First-principles data

We ran DFT (r2SCAN) on a Ga atom (bonded to 5 O; 3.66 Å from the defect) at an O vacancy holding one H (charge +1; as H on metal; the missing O was bonded to 1 Ga and 2 Zn; nearest metals Ga at 1.6 Å, Zn at 2.0 Å, Zn at 2.1 Å, Zn at 3.4 Å and Ga at 3.6 Å) in low-density non-crystalline InGaZnO₄ (mass density 5.24 g/cm³) (remark: such values missed their lab check; a learned potential made the glass; the sign means little, as η is near 1) and found that its quadrupole coupling C_Q of ⁷¹Ga is -12.3 MHz and its field-gradient asymmetry η is 0.92.
We ran LAK on r2SCAN geometries on a Ga atom (bonded to 4 O at 1.82 to 1.89 Å) (the lower in coupling of 2 such) in amorphous In-Ga-Zn oxide (In:Ga:Zn = 2:2:1) (defect-free, quenched sample 7) (remark: such values missed their lab check; a learned potential made the glass) and found that its quadrupole coupling C_Q of ⁷¹Ga is -9.9 MHz.
When a Ga atom (bonded to 5 O at 1.85 to 2.27 Å) in amorphous indium-gallium oxide (1:5 In:Ga) (defect-free, quenched sample 1) is calculated with LAK on r2SCAN geometries (remark: such values missed their lab check; a learned potential made the glass), the quadrupole coupling C_Q of ⁷¹Ga is 13.8 MHz.
We ran HSE06 on r2SCAN geometries on a Ga atom (neighbours O at 1.85, 1.85 and 1.86 Å; H at 1.57 Å; nearest metal Ga at 3.06 Å; 1.57 Å from the defect) at an O vacancy holding one H (charge +1; as H on metal; the missing O was bonded to 4 Ga; nearest metals Ga at 1.8 Å, Ga at 2.1 Å, Ga at 2.2 Å, Ga at 2.3 Å and Ga at 3.4 Å) in Ga₂O₃ (amorphous) (remark: such values missed their lab check; a learned potential made the glass) and found that its quadrupole coupling C_Q of ⁷¹Ga is 16.9 MHz and its field-gradient asymmetry η is 0.74.